DFT results

With r²SCAN, we obtain for half-Heusler RhSbZr an E(ZrBeSi-type) − E(this structure) of 370 meV/atom. With r²SCAN, we obtain for CoRu3 [P-6m2] a D_calc of 11.62 g/cm^3, an energy relative to competing phases of 108 meV/atom, a cohesive energy Ec of 5.80 eV atom⁻¹ and an electronic density of states at the Fermi level N(EF) of 0.81 per eV per atom.